clean Si(001)-2×1, band of the umbrella of SiH3 bonded to Si (one mode per cell) at the reacting site after the step Si2H6(g) → Si2H5* + H* (at neighbouring atoms of two dimers in one row (bare Si and bare Ge)), 2.4 nm² cell
functional: rev-vdW-DF2
remark: the product may have lower forms
harmonic vibrational frequency: 825 1/cm